Calculations on hexagonal La$_3$Ni$_2$RhZn$_3$ in P$\bar{6}$2m with r²SCAN yield a density of 7.63 g/cc, a crystal binding energy relative to isolated atoms of 3.88 eV/atom and a total density of states (TDOS) at E$_F$ of 0.644 per eV per atom.
Calculations on La2Sn2O7 in Fd-3m with r²SCAN yield a density of 6.75 g/cc, an E$_{compound}$ − E$_{competing}$ phases of -120 meV/atom and a crystal binding energy relative to isolated atoms of 5.93 eV/atom.
Calculations on ZnSn5(PO4)6 in R3 with r²SCAN yield a density of 4.25 g/cc, an E$_{compound}$ − E$_{competing}$ phases of 18 meV/atom and a crystal binding energy relative to isolated atoms of 5.08 eV/atom.
Calculations on tetragonal Zr$_2$Ni$_2$InSb in P$\bar{4}$m2 with LDA yield a density of 8.20 g/cc, an E$_{compound}$ − E$_{competing}$ phases of 7 meV/atom and a total density of states (TDOS) at E$_F$ of 0.02 per eV per atom.
Calculations on cubic Zr$_4$Os$_7$Ge$_6$ in Im$\bar{3}$m with r²SCAN yield a density of 13.01 g/cc, an E$_{compound}$ − E$_{competing}$ phases of -14 meV/atom, a crystal binding energy relative to isolated atoms of 6.58 eV/atom and a total density of states (TDOS) at E$_F$ of 0.05 per eV per atom.
With r²SCAN+rVV10, we obtain for Cs2PtTe2 in Immm a density of 6.33 g/cc, an E$_{compound}$ − E$_{competing}$ phases of -48 meV/atom and a crystal binding energy relative to isolated atoms of 3.50 eV/atom.
With revTPSS, we obtain for rhombohedral Pt$_4$Ag$_4$Ga in R$\bar{3}$m a density of 14.54 g/cc and a total density of states (TDOS) at E$_F$ of 0.37 per eV per atom.
Calculations on TaWN3 in R3m with r²SCAN yield a density of 11.25 g/cc, a crystal binding energy relative to isolated atoms of 6.51 eV/atom and a total density of states (TDOS) at E$_F$ of 0.299 per eV per atom.
With LDA, we obtain for monoclinic dysprosia a density of 9.48 g/cc and an E$_{compound}$ − E$_{competing}$ phases of 11 meV/atom. In the lab, Dy2O3 (bcc, Ia-3) shows a density of 8.15 g/cm³.
With r²SCAN, we obtain for La2MgSi2 in Cmmm a density of 4.59 g/cc, an E$_{compound}$ − E$_{competing}$ phases of 78 meV/atom, a crystal binding energy relative to isolated atoms of 4.43 eV/atom and a total density of states (TDOS) at E$_F$ of 0.42 per eV per atom.
With r²SCAN, we obtain for Eu3Ag2 in R-3 a density of 7.13 g/cc, an E$_{compound}$ − E$_{competing}$ phases of 2 meV/atom, a crystal binding energy relative to isolated atoms of 2.71 eV/atom and a total density of states (TDOS) at E$_F$ of 0.73 per eV per atom.
With r²SCAN, we obtain for orthorhombic ScGa$_3$O$_6$ in Pna2$_1$ a density of 5.41 g/cc, an E$_{compound}$ − E$_{competing}$ phases of 23 meV/atom and a crystal binding energy relative to isolated atoms of 5.47 eV/atom.
With r²SCAN, we obtain for tetragonal TbZnAsO in P4/nmm a density of 7.58 g/cc and an E$_{compound}$ − E$_{competing}$ phases of -45 meV/atom.
Calculations on orthorhombic Pd$_2$Ge in Pnma with r²SCAN+rVV10 yield a density of 10.55 g/cc, a crystal binding energy relative to isolated atoms of 4.84 eV/atom and a total density of states (TDOS) at E$_F$ of 0.192 per eV per atom. In experiments on Pd2Ge (Fe2P type, P-62m), the density is 10.69 g/cm³ (X-ray density).
With r²SCAN+rVV10, we obtain for hexagonal KInSe in P6$_3$mc a density of 3.96 g/cc, an E$_{compound}$ − E$_{competing}$ phases of 121 meV/atom and a crystal binding energy relative to isolated atoms of 2.94 eV/atom.
With r²SCAN+D4, we obtain for trigonal zirconium ditelluride in P$\bar{3}$1c a density of 5.73 g/cc, an E$_{compound}$ − E$_{competing}$ phases of 19 meV/atom and a total density of states (TDOS) at E$_F$ of 0.17 per eV per atom. Experimentally, ZrTe2 (P-3m1) has a density of 6.38 g/cm³.